Crystal; Symmetry; Theory; Surface energy per unit area [J m⁻²]
trigonal germanium ditelluride (01-12) surface; #164; DFT (PBEsol); 0.3
orthorhombic BMn2Re (023) surface; #63; r2SCAN meta-GGA; 2.5